{"compound": "NiAlPb", "space_group": "F-43m", "method": "DFT-HSE06", "computed band gap [eV]": 0.0}